| Crystal | Symmetry | System | Method | Result |
|---|---|---|---|---|
| MgCu2Ga | P6_3/mmc | - | G0W0@r2SCAN | inelastic lifetime τ of 2 eV electrons in the G0W0 approximation 15.3 fs; electron IMFP at 2 eV (G0W0) 12.7 nm; electron IMFP at 5 eV (G0W0) 3.3 nm; G0W0 hole lifetime at 2 eV 11.4 fs; hot-hole inelastic mean free path λ_h at 2 eV from one-shot GW 6.4 nm |
| MgHf3N4 | Pm-3m | - | G0W0@r2SCAN | inelastic lifetime τ of 2 eV electrons in the G0W0 approximation 9.3 fs; electron IMFP at 2 eV (G0W0) 7.2 nm; electron IMFP at 5 eV (G0W0) 1.5 nm; G0W0 hole lifetime at 2 eV 6.0 fs; hot-hole inelastic mean free path λ_h at 2 eV from one-shot GW 5.0 nm |
| ScHfTi | P-6m2 | start: r²SCAN | G0W0@r2SCAN | inelastic lifetime τ of 2 eV electrons in the G0W0 approximation 4.3 fs; electron IMFP at 2 eV (G0W0) 0.7 nm; G0W0 hole lifetime at 2 eV 2.0 fs; hot-hole inelastic mean free path λ_h at 2 eV from one-shot GW 0.7 nm; electron IMFP at 5 eV (G0W0) 0.2 nm |
| L12 Pd3Sn | - | - | G0W0@r2SCAN | inelastic lifetime τ of 2 eV electrons in the G0W0 approximation 14.8 fs; electron IMFP at 2 eV (G0W0) 15.8 nm; electron IMFP at 5 eV (G0W0) 2.9 nm; G0W0 hole lifetime at 2 eV 4.8 fs; hot-hole inelastic mean free path λ_h at 2 eV from one-shot GW 1.0 nm |
| CaB4 | P4/mbm | start: r²SCAN | G0W0@r2SCAN | inelastic lifetime τ of 2 eV electrons in the G0W0 approximation 4.4 fs; electron IMFP at 2 eV (G0W0) 2.8 nm; G0W0 hole lifetime at 2 eV 4.6 fs; hot-hole inelastic mean free path λ_h at 2 eV from one-shot GW 1.9 nm; electron IMFP at 5 eV (G0W0) 1.1 nm |
| TiAg2 | P-3m1 | - | G0W0@r2SCAN | inelastic lifetime τ of 2 eV electrons in the G0W0 approximation 2.7 fs; electron IMFP at 2 eV (G0W0) 0.9 nm; electron IMFP at 5 eV (G0W0) 0.9 nm; G0W0 hole lifetime at 2 eV 3.0 fs; hot-hole inelastic mean free path λ_h at 2 eV from one-shot GW 2.3 nm |
| LiCu2Sn | Fm-3m | - | G0W0@r2SCAN | inelastic lifetime τ of 2 eV electrons in the G0W0 approximation 23.4 fs; electron IMFP at 2 eV (G0W0) 20.8 nm; electron IMFP at 5 eV (G0W0) 4.1 nm; G0W0 hole lifetime at 2 eV 12.5 fs; hot-hole inelastic mean free path λ_h at 2 eV from one-shot GW 6.5 nm |
| LiIrIn2 | Fm-3m | - | G0W0@r2SCAN | inelastic lifetime τ of 2 eV electrons in the G0W0 approximation 10.0 fs; electron IMFP at 2 eV (G0W0) 8.3 nm; electron IMFP at 5 eV (G0W0) 2.8 nm; G0W0 hole lifetime at 2 eV 6.9 fs; hot-hole inelastic mean free path λ_h at 2 eV from one-shot GW 1.8 nm |